Calculated properties

| Compound | Case | Method | Remark | Result |
|---|---|---|---|---|
| antipolar orthorhombic Pbca HfO$_{2}$ | coherent with the (011) plane of the polar phase at +3% biaxial strain, in its own most stable orientation | r2SCAN+rVV10 | not checked against measurements | calculated electronic band gap 4.73 eV |
| HfO$_{2}$ in the monoclinic P21/c structure with 3.12% O-site vacancies, uncompensated | epitaxially matched to polar-phase (001) at +2% in-plane biaxial strain, oriented to minimize its own energy, Hf$_{32}$O$_{62}$ cell | HSE06 on r2SCAN+rVV10 geometries | not checked against measurements | calculated electronic band gap (counting any defect levels) 2.00 eV |